hybrid DFT (HSE06) predicts that Os on In's site in bixbyite In2O3 in Ia-3 (in its lowest form at each charge) (remark: the supercell may bias an open shell's anisotropy; not checked against measurements) has an ε(+2/+1) − E_VBM at ΔV/V = -1.5% (hydrostatic) of 2.090 eV, an ε(+2/+1) − E_VBM at ΔV/V = +1.5% (hydrostatic) of 2.150 eV, a charge transition level ε(+2/+1) relative to the VBM at -2% biaxial strain in the (001) plane, most favorable defect orientation of 2.019 eV, a charge transition level ε(+2/+1) relative to the VBM at +2% biaxial strain in the (001) plane, most favorable defect orientation of 2.093 eV, an ε(+2/+1) − E_VBM for the lowest-energy orientation under [110] uniaxial stress at -1% strain of 2.117 eV and an ε(+2/+1) − E_VBM for the lowest-energy orientation under [110] uniaxial stress at +1% strain of 2.129 eV.
transition-state theory on ωB97M-V//r²SCAN+rVV10 gives the reaction SiHCl3(g) → SiHCl2* + Cl* (dissociative adsorption; SiHCl2 goes to the Ge atom and Cl to the Si atom) at the two atoms of one dimer (bare Si and bare Ge) on otherwise H-covered Si(001)-2×1 (2.36 nm² cell) (remark: r2SCAN+rVV10 missed its lab check on barriers) a log10 of the number of barrier crossings per second per free site from the gas at 1 Torr, 400 °C of 2.3, a log10 of the number of barrier crossings per second per free site from the gas at 1 Torr, 600 °C of 2.0, a log10 of the number of barrier crossings per second per free site from the gas at 1 Torr, 800 °C of 2.0, a log10 of the number of barrier crossings per second per free site from the gas at 1 Torr, 1000 °C of 1.9, a log10[k(400 °C)/s⁻¹], starting from the adsorbed state of 9.6 and a log10[k(600 °C)/s⁻¹], starting from the adsorbed state of 10.1.
r²SCAN+rVV10 predicts that Mo(NMe2)4 adsorbed on hydroxylated α-Al2O3(0001), with 15.3 bridging OH per nm² (coverage 0.73 per nm², intact) has a deformation energy of the surface of 0.02 eV, a distortion energy of the adsorbate, E_dist,ads of 0.10 eV, an E_int between the deformed adsorbate and surface of -0.94 eV and a dispersion component of the adsorption energy from the nonlocal correlation functional of -0.56 eV.
ωB97M-V//ωB97X-D3(BJ) predicts that the gas-phase dissociation SnCl2(NMe3) → SnCl(NMe3) + Cl (remark: not checked against measurements) has a bond cleavage energy at 0 K of 4.19 eV.
rev-vdW-DF2 predicts that CHCO adsorbed on Pt(111) has an adsorbate net charge from Bader charge analysis of -0.12 e, an adsorption-induced work function change at a coverage of one adsorbate per 1.29 nm² of 0.04 eV and an ω_max of the adsorbate (harmonic) of 2983 cm^-1.
LAK on r²SCAN geometries predicts that a Zn atom (bonded to 4 O at 1.93 to 2.02 Å) (the lower in coupling of 2 such) in indium zinc oxide (amorphous, 1 In per 3 Zn) (defect-free, melt-quenched sample 1) (remark: such values missed their lab check; a learned potential made the glass) has a QCC C_Q for Zn-67 of -10.6 MHz.
DFT-LDA predicts that the rutile phase of TiO2 ((111) film, in-plane lattice fixed 50% of the way from stress-free to that of WO2, C2/c structure) (remark: not checked against measurements) has a strain-induced energy change ΔE from the zero-stress state of 37.0 meV per formula unit, an average in-plane stress (tensile positive) of 6.2 GPa, an in-plane epitaxial strain applied through basal lattice constant a (positive for tension) of 3.38 % and an in-plane lattice-mismatch strain via c (negative if compressive) of -2.81 %.
LAK on r²SCAN geometries predicts that a Ga atom (bonded to 4 O at 1.83 to 1.85 Å) in amorphous In-Ga-Zn oxide (In:Ga:Zn = 2:1:2) (defect-free, quenched sample 3) (remark: such values missed their lab check; a learned potential made the glass) has a C_Q(⁷¹Ga) of -11.1 MHz.
CCSD(T)//ωB97X-D3(BJ) predicts that the gas-phase oxidative addition PtCl2(CO)2 + HCl → PtHCl3(CO)2 (remark: the same calculation in ωB97M-V missed its lab check on activation energies; its basis overbinds saddles with such heavy atoms, so the barrier is probably too low) has a H(TS) − H(separated reactants) at 298 K on the singlet (S = 0) surface of 202.3 kJ mol⁻¹.
PBEsol on rescaled r²SCAN geometries predicts that a freestanding 0.71 nm (111) film of scandium trialuminide in #221 (3-atomic-layer slab, ordered Cl adsorption on the top side at a coverage of 3.5 × 10¹⁴ atoms/cm²) (remark: this method missed its lab check on elements' work functions) has a work function Φ averaged over both faces of 4.37 eV.
HSE06 on r²SCAN geometries gives interstitial H (charge 0; as H on metal; nearest metals Zn at 1.7 Å, Ga at 2.4 Å, Zn at 2.5 Å, Ga at 2.8 Å and In at 3.0 Å) in InGaZnO4 quenched into the amorphous state at 270 K ps⁻¹ (remark: not checked against measurements; a learned potential made the glass; the structure isn't a minimum in HSE06; this form is never the stable one in HSE06) an overall ESR hyperfine broadening from In, Ga and H nuclei (standard deviation σ) of 18.9 mT, a root-mean-square width of the entire electron spin resonance spectrum arising from indium, gallium and hydrogen hyperfine interactions (neglecting the nucleus that broadens it most) of 7.0 mT and a participation ratio P of the spin distribution (~170-atom cell, whole cell = 1) of 0.029.
RPA+rSE@PBEsol//r²SCAN+rVV10 predicts that RuO4 adsorbed on α-cristobalite SiO2(101) with 4.9 × 10¹⁴ single silanols per cm² (molecularly adsorbed at 0.61 per nm²) (remark: not checked against measurements) has an electronic adsorption energy ΔE_ads, exothermic negative of -0.43 eV.